r2SCAN meta-GGA gives BaNi2Ir in R3m an average Bader charge of Ba of 1.25 e, an average Bader charge of Ni of -0.16 e and an average Bader charge of Ir of -0.93 e.